First-principles data

* BeZnSe2 (P3m1), -3% uniaxial strain parallel to [0001]: WC energy relative to the unstrained cell 8.206 meV/atom, uniaxial stress, positive in tension -4.272 GPa
* Ge3Si11 (R3m), uniaxially strained by +2.4% along [1-100], zero transverse strain: DFT (r2SCAN) energy relative to the unstrained cell 6.782 meV/atom, uniaxial stress, positive in tension 4.310 GPa
* ScBiSb2Se2Te4 (Pm), +0.5% biaxial strain in the (010) plane: vdW-DF-C09 energy relative to the unstrained cell 0.390 meV/atom, mean in-plane stress, positive in tension 0.363 GPa
* SnSi5 (P3m1), +3% biaxial strain in the (0001) plane, other dimensions held: GFN1-xTB (tight binding) energy relative to the unstrained cell 20.25 meV/atom, mean in-plane stress, positive in tension 4.134 GPa
* ZnO2 (Pa-3), +1% biaxial strain in the (110) plane, other dimensions held: r²SCAN+D4 energy relative to the unstrained cell 2.238 meV/atom, mean in-plane stress, positive in tension 3.664 GPa
* Nb2Ni (I4/mcm), +0.8% equibiaxial strain in (100): MACE-MPA-0 (machine-learned potential) energy relative to the unstrained cell 1.229 meV/atom, mean in-plane stress, positive in tension 1.514 GPa
* Cd2Mg3S2Te3 (R3m), -1% equibiaxial strain in (0001): rSCAN energy relative to the unstrained cell 1.648 meV/atom, mean in-plane stress, positive in tension -0.811 GPa
* CrB-type YGe, -1.2% uniaxial strain parallel to [100]: PET-OMat-S (machine-learned potential) energy relative to the unstrained cell 1.054 meV/atom, uniaxial stress, positive in tension -1.236 GPa
* scheelite-type LuVO4 (I4_1/a), +0.5% equibiaxial strain in (110): DFT (PBEsol) energy relative to the unstrained cell 0.393 meV/atom, mean in-plane stress, positive in tension 1.129 GPa
* SrAl2O4 (C2), +1.5% equibiaxial strain in (010): PET-OMat-S (machine-learned potential) energy relative to the unstrained cell 2.780 meV/atom, mean in-plane stress, positive in tension 2.027 GPa
* Sr2IrH5 (I4mm), uniaxially strained by +3.6% along [001], zero transverse strain: PBEsol+D3(BJ) energy relative to the unstrained cell 5.054 meV/atom, uniaxial stress, positive in tension 3.426 GPa
* Cs2RbRhCl6 (Fm-3m), strained +1.5% in shear between [110] and [001]: DFT (r2SCAN) energy relative to the unstrained cell 0.098 meV/atom, shear stress 0.066 GPa
* LuZrTi2P2 (I4mm), -0.75% biaxial strain in the (001) plane: MACE-MPA-0 (machine-learned potential) energy relative to the unstrained cell 1.714 meV/atom, mean in-plane stress, positive in tension -2.155 GPa
* pseudocubic Si3P4 (P-43m), +0.75% equibiaxial strain in (110): MACE-MPA-0+D3(BJ) (machine-learned potential) energy relative to the unstrained cell 1.062 meV/atom, mean in-plane stress, positive in tension 1.233 GPa
* ZrAuAl (F-43m), +1% equibiaxial strain in (001): DFT (r2SCAN) energy relative to the unstrained cell 2.491 meV/atom, mean in-plane stress, positive in tension 1.915 GPa
* wurtzite ZnS, +0.75% uniaxial strain parallel to [1-100]: DFT (PBEsol) energy relative to the unstrained cell 0.260 meV/atom, uniaxial stress, positive in tension 0.702 GPa
* orthorhombic YInO3, +3% equibiaxial strain in (001): CHGNet 0.3.0+D3(BJ) (machine-learned potential) energy relative to the unstrained cell 13.13 meV/atom, mean in-plane stress, positive in tension 5.216 GPa
* ordered Sn0.5Ge0.2Si0.3 (Imm2), -2.4% equibiaxial strain in (100): MACE-MPA-0 (machine-learned potential) energy relative to the unstrained cell 8.850 meV/atom, mean in-plane stress, positive in tension -2.162 GPa
* SiC (Cmmm), strained +4.5% in shear between [010] and [100]: HSE06+D3(BJ) energy relative to the unstrained cell 1.343 meV/atom, shear stress 0.742 GPa
* Pb2SnS3 (Immm), +1% equibiaxial strain in (010): DFT (r2SCAN) energy relative to the unstrained cell 2.388 meV/atom, mean in-plane stress, positive in tension 1.432 GPa
* half-Heusler TiIrAs (F-43m), (001) plane strained biaxially by +1%, remaining dimensions unchanged: vdW-DF-C09 energy relative to the unstrained cell 4.088 meV/atom, mean in-plane stress, positive in tension 3.743 GPa
* SnB2TiO6 (R-3), -0.8% biaxial strain in the (11-20) plane: DFT (r2SCAN) energy relative to the unstrained cell 1.040 meV/atom, mean in-plane stress, positive in tension -1.890 GPa
* SrCa2As2 (P-3m1), -1.2% biaxial strain in the (0001) plane: r²SCAN+D3(BJ)-ATM energy relative to the unstrained cell 2.158 meV/atom, mean in-plane stress, positive in tension -0.972 GPa
* tetragonal BaO2 (I4/mmm), uniaxially strained by +1.5% along [110], zero transverse strain: DFT-LDA energy relative to the unstrained cell 2.052 meV/atom, uniaxial stress, positive in tension 2.755 GPa
* ordered AlP0.5Sb0.5 (P3m1), +1% equibiaxial strain in (0001): DFT (r2SCAN) energy relative to the unstrained cell 2.345 meV/atom, mean in-plane stress, positive in tension 1.498 GPa
* ZrP2O6F2 (P-3m1), +1% biaxial strain in the (0001) plane: r²SCAN+D3(BJ) energy relative to the unstrained cell 1.597 meV/atom, mean in-plane stress, positive in tension 1.893 GPa
* beta-HgS (F-43m), +0.5% uniaxial strain along [001]: PET-MAD-S 1.6+D3(BJ) (machine-learned potential) energy relative to the unstrained cell 0.018 meV/atom, uniaxial stress, positive in tension 0.063 GPa
* GeBi2Te4 (R-3m), +0.75% uniaxial strain parallel to [1-100]: rVV10 energy relative to the unstrained cell 0.294 meV/atom, uniaxial stress, positive in tension 0.376 GPa
* ordered Hf0.5Zr0.5S2 (P2/m), -1% uniaxial strain parallel to [010]: r²SCAN+D3(BJ) energy relative to the unstrained cell 1.009 meV/atom, uniaxial stress, positive in tension -1.431 GPa
* MgCdZn2O4 (I-4m2), +3% biaxial strain in the (001) plane: DFT-LDA energy relative to the unstrained cell 15.49 meV/atom, mean in-plane stress, positive in tension 7.553 GPa
* beta-BeO, +1.5% uniaxial strain parallel to [100]: DFT (PBEsol) energy relative to the unstrained cell 1.325 meV/atom, uniaxial stress, positive in tension 4.006 GPa
* SnGe2 (P-3m1), -0.5% equibiaxial strain in (0001): GFN1-xTB (tight binding) energy relative to the unstrained cell 0.429 meV/atom, mean in-plane stress, positive in tension -0.525 GPa